tetragonal In2N7Sc5 in I4/mmm, No. 139, at 6 GPa | DFT (PBEsol) | volume strain εV: -2.760 %
tetragonal calcium dichloride, at 3 GPa | r2SCAN meta-GGA | volume strain εV: -6.832 %
trigonal CGe2Si in P3m1, No. 156, at 4 GPa | r2SCAN meta-GGA | volume strain εV: -4.131 %
tetragonal Ag2Al2CuIr in P-4m2, No. 115, at 12 GPa | DFT (PBEsol) | volume strain εV: -8.193 %
tetragonal cadmium indium selenide (CdIn2Se4) in I-42m, No. 121, at 1.5 GPa | DFT (PBE) | volume strain εV: -4.981 %
trigonal Ga2Ge2O5 in P-3m1, No. 164, at 0.5 GPa | rev-vdW-DF2 | volume strain εV: -0.764 %
hexagonal tin monocarbide (SnC) in P63mc, No. 186, at 8 GPa | DFT (PBEsol) | volume strain εV: -5.094 %
2H-tungsten(IV) selenide, at 1.5 GPa | PBE+D3(BJ) | volume strain εV: -2.603 %
rhombohedral CaO2Sr in R-3m, No. 166, at 4 GPa | DFT (PBE) | volume strain εV: -3.852 %
trigonal Ga3InSSe3 in P3m1, No. 156, at 4.5 GPa | r2SCAN+D3(BJ) | volume strain εV: -10.01 %
tetragonal CdFeMg2O4 in P4/mmm, No. 123, at 2.5 GPa | DFT (PBEsol) | volume strain εV: -2.260 %
trigonal Ga3InS2Se2 in P3m1, No. 156, at 6 GPa | PBE+D3(BJ) | volume strain εV: -11.90 %